Simulation summary

RPBE on r²SCAN geometries predicts that Ga migration by the vacancy mechanism in WC (P-6m2) (on C's site, paired with a vacancy of C) (remark: not checked against measurements) has a solute–vacancy binding energy (positive = attractive) of 0.38 eV.

r²SCAN+rVV10 gives one Ge atom adsorbed on a monolayer of h-BN (remark: not checked against measurements) an adatom adsorption energy E_ads (gas-phase atom as zero, negative if bound) of -0.662 eV.

LAK on r²SCAN geometries gives an O atom (bonded to 2 Ga and 1 Zn; 3.28 Å from the defect) at interstitial H (charge -1; as H on metal; nearest metals In at 1.9 Å, In at 2.1 Å, Zn at 2.7 Å, Zn at 2.9 Å and In at 3.1 Å) in amorphous In-Ga-Zn oxide (In:Ga:Zn = 5:1:6) (remark: such values missed their lab check; a learned potential made the glass; usually not the lowest form at this charge) a NQCC C_Q for ¹⁷O of 4.98 MHz.

r²SCAN+rVV10 predicts that the polar Pca2₁ phase of HfO2 with 6.25 cat.% Mg and 6.25 cat.% Mo (0 GPa, one Hf28Mg2Mo2O64 quasirandom supercell, lowest of the unconstrained ferroelectric switching paths found, 32 formula units) (remark: not checked against measurements; the saddle is unconfirmed) has a ΔEsw (switching barrier) of 42.1 meV per formula unit.

optB88-vdW on rev-vdW-DF2 geometries gives an ordered monolayer of C6H6O (R-OH → RO* + H*, R = phenyl, H* on a surface anion) on bare TiO2(110) in the rutile structure (coverage 5.23 molecules nm⁻², 2 per surface cell) (remark: not checked against measurements; sensitive to the slab's thickness; not every molecule is bonded to the surface; protons moved, so the layer isn't quite the equation's product) a SAM formation energy per molecule vs the unfunctionalized surface and gas-phase precursor (negative if exothermic) of -1.30 eV.

rev-vdW-DF2 gives AlH(CH3) adsorbed on the ZrAl3(110) surface, D0₂₃ structure, Al-terminated (remark: this method missed its lab check) a formation energy using bulk aluminum and the gas-phase CH4 molecule as references of -0.18 eV.

r²SCAN with a full core hole gives an O atom (neighbours Zn at 1.89 Å (which has 3 O), Ga at 1.91 Å (5 O), Ga at 1.94 Å (6 O)) in amorphous ternary oxide containing gallium and zinc in a mole ratio of 5 to 1 (defect-free, melt-quenched sample 6, broadened by 1 eV, energy scale aligned to the experimental peak of ZnO) (remark: not checked against measurements; a learned potential made the glass) an O K-edge absorption intensity at the top of peak 1 of 4 (as a cross section) of 1.00 Mb, a σ_peak (O K-edge, 2nd of 4 peaks) of 0.78 Mb, a σ_abs at the 3rd of 4 O K-edge peaks of 0.84 Mb and an oxygen K-edge X-ray absorption cross section at peak 4 of 4 of 0.32 Mb.

RPBE predicts that an isolated Au adatom on V(110) (remark: the same calculation in r2SCAN+rVV10 missed its lab check on barriers; the slab's magnetism may be an artefact) has a hopping barrier along the easiest diffusion direction of 0.261 eV.